Computed values

| crystal | functional | remark | E_segr vs the same defect in bulk MoSi2 (<0 = bound) [eV] |
|---|---|---|---|
| diffusion of the interstitial B along the (114)[1-10] symmetric tilt grain boundary in C11b MoSi2 | r²SCAN | not checked against measurements | -1.36 |